DFT results

| Formula | Symmetry | Case | Functional | Remark | Result |
|---|---|---|---|---|---|
| Y5SiSe5 | C2/m | - | r2SCAN+SOC | - | N(E) within ~0.4 eV of E<sub>F</sub> 0.210 states/eV per atom |
| CaFeCoC<sub>2</sub> | I-4m2, tetragonal | cadmium incorporated on the calcium sublattice, 1 out of 5 | HSE06 | - | energy of substitution 2.87 eV |
| GeGaSbSe | - | sheet | PBEsol | doubtful | IP 4.88 eV |
| Ca<sub>5</sub>Ag | C2/m, monoclinic | neutral native silver interstitial, 36-atom host supercell, Ag-rich regime | PET-OMat-S (machine-learned potential) | - | formation energy E<sub>f</sub> -0.34 eV |
| Zr<sub>2</sub>TaSe<sub>5</sub>Te | P1, triclinic | neutral native tantalum interstitial, 36 atoms per supercell | r2SCAN+D3(BJ) | - | maximum host-atom displacement 0.289 Å |
| PdNi<sub>6</sub> | I4/mmm, tetragonal | gold incorporated on the nickel sublattice (site 2 of 3), 1 out of 30 | r²SCAN | - | N(E) within ~0.4 eV of E<sub>F</sub> 1.187 states/eV per atom; spin polarization near E<sub>F</sub> -73.66 %; total spin moment per cell 23.37 Bohr magnetons; maximum site-projected spin moment 0.852 Bohr magnetons |
| InGa3Se2S2 | P-3m1 | - | r2SCAN+D3(BJ) | - | a-axis lattice constant 3.726 Å; unit cell dimension c 32.15 Å |
| Zn<sub>2</sub>Ge<sub>3</sub>O<sub>8</sub> | - | (100) film, ca. 10 Å thick, in the ordered crystal's own setting, outermost Zn sites occupied by Mg | HSE12s | - | calculated E<sub>g</sub> 4.97 eV |
| La<sub>3</sub>Fe<sub>2</sub>N<sub>3</sub>P<sub>2</sub> | I4/mmm, tetragonal | (1 0 0) surface plane, slab thickness = 5.6 Å | PBEsol | doubtful: the cells may differ in a second way, such as a distortion that only some of them made, so their differences needn't come from the stated change | work function 2.96 eV |
| PbCdSn<sub>2</sub>SeS<sub>3</sub> | Cm, monoclinic | - | LDA | - | formation energy per atom -0.64 eV/atom |
| Zr3GaN | Cmcm | (110) surface, 12.9 Å film | LDA | - | work function 3.57 eV |
| ZrBrCl | P2<sub>1</sub>/m, monoclinic | sheet, 2L | mBEEF | - | E<sub>vac</sub> − E<sub>CBM</sub> 4.20 eV |
| TiP<sub>2</sub>O<sub>6</sub>F<sub>2</sub> | P-3, trigonal | silicon incorporated on the phosphorus sublattice, 1 out of 6 | HSE06+D3(BJ) | - | calculated E<sub>gap</sub> (HOMO-LUMO) 0.000 eV |
| K<sub>2</sub>TaRuO<sub>6</sub> | Fm-3m, cubic | molybdenum incorporated on the tantalum sublattice, 1 out of 4 | LDA | not the ground state; doubtful | N(E) within ~0.4 eV of E<sub>F</sub> 0.430 states/eV per atom; spin polarization near E<sub>F</sub> 7.09 %; total spin moment per cell 4.464 Bohr magnetons; maximum site-projected spin moment 0.775 Bohr magnetons |
| ZrOTe | P4/nmm | - | rev-vdW-DF2 | - | mean atomic volume 19.8 Å³/atom |
| Sr<sub>3</sub>RuC<sub>4</sub> | C2/m, monoclinic | (0 1 0) surface plane, slab thickness = 9.4 Å | HSE06 | - | N(E) within ~0.2 eV of E<sub>F</sub> 0.293 states/eV per atom |